Computed values

P21/c monoclinic Hf0.5Zr0.5O2 with 6.25% La and 3.12% Ce cation-site substitution and 1.56% compensating O-site vacancies, zero stress, one Zr15Hf14La2CeO63 special quasirandom structure (SQS)
functional: r2SCAN+rVV10
mean bond length of Hf: 2.130 Å

wurtzite AlN in P63mc, Ge on Al's site next to Hf on Al's site, charge -2
functional: r2SCAN
Bader charge of N (one atom 3.1 Å from the defect's centre): -2.23 e
Bader charge of Al (mean over 2 atoms 3.3 Å from the defect's centre): 2.41 e
Bader charge of N (one atom 3.4 Å from the defect's centre): -2.30 e
Bader charge of Al (one atom 3.7 Å from the defect's centre): 2.44 e
Bader charge of N (one atom 4.2 Å from the defect's centre): -2.41 e
Bader charge of N (one atom 4.3 Å from the defect's centre): -2.40 e

rutile GeO2 in P42/mnm, tetragonal, substitutional scandium impurity at the germanium site (Sc_{Ge}), charge 0, spin 1/2, about Cs symmetry, nucleus: O with 3 Ge at 1.89 to 1.91 Å, 2.61 Å from the atom with the most spin, mean of 2 alike
functional: r2SCAN on HSE06 geometries
quadrupole coupling eQVzz/h of ¹⁷O: 7.03 MHz
net spin on the atom (in its Voronoi cell): 0.044 electrons

solid Co(C7H10N2)2(C8H5F3NO)2 (C7H10N2 has SMILES CN(C)c1ccncc1, C8H5F3NO has SMILES [O-]C(=Cc1ccccn1)C(F)(F)F), molecular solid, P-1, 1 f.u. per primitive cell
functional: rev-vdW-DF2
remark: this method missed its lab check on differences between like compounds; probably too high, as the crystal has no thermal expansion or disorder; a free molecule has an imaginary mode; a very soft mode may overstate the entropy and pressure
sublimation entropy at 298 K and 1 bar: 328 J/(mol K)

zinc-blende InAs in F-43m, Mn on In's site, charge -1, 5 unpaired electrons, no free-carrier scattering, 1e20 defects/cm³, 300 K, relaxation-time approximation
functional: r2SCAN + T-matrix and Boltzmann transport
remark: this method missed its lab check on dopants that give free carriers; the defect's scattering is probably a little low; leaves out scattering by the defect's spin or reorientation; the change in the bonds probably reaches beyond the atoms calculated; the host's gap nearly or wholly closes in this functional
phonon frequency (below which 50% of the heat is carried): 1.0 THz
phonon mean free path (below which 50% of the heat is carried): 380 nm

cubic LiAl in Fd-3m, cubic, vacancy–carbon complex (V_{Li}–C_{i}), in a hole beside the vacant site
functional: RPBE
remark: not checked against measurements; may depend on the cell's size
formation energy relative to that of another arrangement of the same pair: -0.18 eV

otherwise H-covered Si(110), band of the Si-H stretch of SiH3 bonded to Ge (one mode per cell) at the reacting site after the step Si2H6(g) → SiH3* + SiH3* (at two bonded surface atoms (bare Si and bare Ge)), 1.3 nm² cell
functional: rev-vdW-DF2
remark: the product may have lower forms
mean length of the stretching bonds: 1.490 Å

an extra La atom in amorphous SnO2, charge +3, mean over cells
functional: HSE06 on r2SCAN geometries
remark: not checked against measurements; a learned potential made the glass
barrier to migrate 10 Å from its lowest site: 4.94 eV